r2SCAN with half a core hole run on amorphous In-Ga-Zn-O (In:Ga:Zn = 1:3:6), O atom (neighbours Ga at 1.90 Å (which has 3 O), Ga at 1.90 Å (4 O), Zn at 2.01 Å (4 O); 2.37 Å from the defect) at an O vacancy (charge 0; the missing O was bonded to 1 Ga and 3 Zn; nearest metals Zn at 2.1 Å, Zn at 2.1 Å, Zn at 2.5 Å, Ga at 2.6 Å and Ga at 3.1 Å), broadening of 1 eV, energy axis shifted so the ZnO peak matches experiment (remark: not checked against measurements; a learned potential made the glass) finished: peak cross-section of the O K-edge absorption (1st of 2 peaks) = 1.16 Mb, peak cross-section of the O K-edge absorption (2nd of 2 peaks) = 0.57 Mb